Simulation summary

Task: estimate the r2SCAN on HSE06 geometries result for the F-F pair (FO–FO) in ordered Hf0.5Zr0.5O2 (Pc) (polar orthorhombic phase, Hf and Zr in alternate (001) planes, charge +1, spin 1/2, on the O site with 1 Hf and 2 Zr at a mean 2.11 Å and the O site with 2 Hf and 1 Zr at a mean 2.11 Å, about C1 symmetry, nucleus: F with 2 Hf at 2.14 to 2.28 Å and 1 Zr at 2.33 Å, part of the defect, 2.33 Å from the atom with the most spin) (remark: this charge is never the stable one; in a test radical the isotropic part was over 25% off the all-electron value).
Answer: a_iso(¹⁹F) 16.6 MHz and anisotropic ¹⁹F hyperfine constant b (A∥ = a + 2b) 3.53 MHz

Task: estimate the DD-PBE0 on HSE06 geometries result for F on O's site next to Ti on Mg's site in MgO (Fm-3m) (charge +1, spin 1, about C4v symmetry, nucleus: F with 5 Mg at 2.10 to 2.22 Å and 1 Ti at 2.24 Å, part of the defect, 2.24 Å from the atom with the most spin).
Answer: a_iso(¹⁹F) 2.71 MHz, anisotropic ¹⁹F hyperfine constant b (A∥ = a + 2b) -8.82 MHz and spin density integrated over the atom's Voronoi cell 0.052 electrons

Task: estimate the PBEsol on HSE06 geometries result for the F-F pair (FO–FO) in theta-Al2O3 (charge -1, spin 1/2, on the O site with 3 Al at a mean 1.83 Å and the O site with 3 Al at a mean 1.79 Å, about C1 symmetry, nucleus: F with 3 Al at 1.96 to 2.02 Å and 1 F at 2.14 Å, part of the defect, 1.98 Å from the atom with the most spin) (remark: in a test radical the isotropic part was over 25% off the all-electron value).
Answer: a_iso(¹⁹F) 165 MHz and anisotropic ¹⁹F hyperfine constant b (A∥ = a + 2b) 22.8 MHz

Task: estimate the PBEsol on HSE06 geometries result for the F-F pair (FO–FO) in alpha-quartz GeO2 (charge +1, spin 1/2, about C1 symmetry, nucleus: F with 1 Ge at 1.72 Å, part of the defect, 3.2 Å from the atom with the most spin) (remark: this charge is never the stable one; in a test radical the isotropic part was over 25% off the all-electron value).
Answer: a_iso(¹⁹F) 7.35 MHz and anisotropic ¹⁹F hyperfine constant b (A∥ = a + 2b) 1.53 MHz

Q: What does PBEsol on HSE06 geometries give for the S-F pair (S(Si)–F(i)) in Si-I (charge 0, spin 1/2, about Cs symmetry, nucleus: F with 1 Si at 1.62 Å, part of the defect, 3.24 Å from the atom with the most spin) (remark: probably depends on the cell's size; sensitive to the k-mesh; rough, as it's sensitive to the k-mesh; in a test radical the isotropic part was over 25% off the all-electron value)?
A: The a_iso(¹⁹F) is 36.5 MHz and the anisotropic ¹⁹F hyperfine constant b (A∥ = a + 2b) is 3.50 MHz.